Crystal; Symmetry; Theory; Cell volume per atom [Å3/atom]
HfTiBe₂; Fm-3m; r2SCAN; 13.9
Sn₂SeCl₂; P-3m1; r2SCAN+rVV10; 28.3
Li₄PdF₂; I4/mmm; r2SCAN; 10.9
Li₃PdSi; R3m; r2SCAN; 13.9